Calculated properties

Within r2SCAN+rVV10, α-In2Se3-type monolayer In2SSe2 (S-In-Se-In-Se, bottom to top) (the polar form is the one with its fourfold metal below, uniform polarization reversal at fixed lattice) (remark: not checked against measurements) is found to have a switching barrier (from the polar form) of 31.81 meV per 5-atom cell and a switching barrier (back from the reversed form) of 25.05 meV per 5-atom cell.
In substituting for Al near the a-Al2O3/a-InGaZnO4 interface (0.4 Å into the amorphous Al2O3 from interface 2, at a site bonded to 4 O) was studied in hybrid DFT (HSE06) (remark: one site in one model; shallow levels aren't counted), where its stable charge across the gap of amorphous InGaZnO4 equals 0.00 e.
one V atom on a substrate-free 1T-PtS2 single layer with an isolated S vacancy in the upper atomic plane of S was studied in HSE06+rVV10 on r2SCAN+rVV10 geometries (remark: the same calculation in r2SCAN+rVV10 missed its lab check; a lower state that displaces an atom of the sheet isn't counted), where its binding energy (at its deepest site, against the free atom, positive if bound) equals 4.40 eV.
A C atom (bonded to 3 H and C; one of 4 alike) of intact adsorbed Si(OEt)4 on half-monolayer (2×1) phase of O in triply coordinated sites on Mo(110) (coverage 0.89 per nm²) was studied in r2SCAN+rVV10 (remark: at best metastable, as a reacted form is lower), where its bond length C-H equals 1.09 Å, its bond length C-C equals 1.51 Å and its height above the adsorbate-free surface's top heavy atom equals 3.2 Å.